r²SCAN+rVV10 gives LiGaSi2O6 (space group C2/c) a net magnetic moment μ of 0.00 μB per atom.

DFT (PBEsol) gives AuSi (gold silicide) (space group Cmcm) a net magnetic moment μ of 0.00 μB per atom.

DFT (r2SCAN) predicts that NbCuSi (niobium copper silicide) (space group Pnma) has a net magnetic moment μ of 0.00 μB per atom.

DFT (r2SCAN) predicts that Mn6Ni16As7 (manganese nickel arsenide) (space group Fm-3m) (remark: the magnetic order is undecided) has a net magnetic moment μ of 0.89 μB per atom.

DFT (r2SCAN) gives intermetallic Sr5ZnTl4 (space group P4/mmm) a net magnetic moment μ of 0.00 μB per atom.

r²SCAN0 predicts that orthorhombic dibarium silicate (space group Pnma) has a net magnetic moment μ of 0.00 μB per atom.

DFT (r2SCAN) predicts that intermetallic Sc5MgAl4 (space group P4/mmm) has a net magnetic moment μ of 0.00 μB per atom.

DFT (PBEsol) gives Y3RuGe2 (yttrium ruthenium germanide) (space group Pnma) a net magnetic moment μ of 0.00 μB per atom.

hybrid DFT (HSE06) predicts that Ba3Mo2O7 (barium molybdenum oxide) (space group I4/mmm) has a net magnetic moment μ of 0.00 μB per atom.

r²SCAN+rVV10 predicts that intermetallic MnAl3 (space group P63/mmc) has a net magnetic moment μ of 0.64 μB per atom.

DFT (r2SCAN) gives ZrCu4Si2 (zirconium copper silicide) (space group R-3m) a net magnetic moment μ of 0.00 μB per atom.

DFT (r2SCAN) predicts that Cu3Zr3Te8 (copper zirconium telluride) (space group R-3m) has a net magnetic moment μ of 0.00 μB per atom.

DFT (r2SCAN) gives Ca2Zn2Si3 (space group Cmcm) a net magnetic moment μ of 0.00 μB per atom.

DFT (r2SCAN) gives TlSbO4 (space group P21/c) a net magnetic moment μ of 0.00 μB per atom.

r²SCANh predicts that tetragonal PbTiO3 (space group P4mm) has a net magnetic moment μ of 0.00 μB per atom.

DFT (r2SCAN) gives intermetallic YPtIn4 (space group Cmcm) a net magnetic moment μ of 0.00 μB per atom.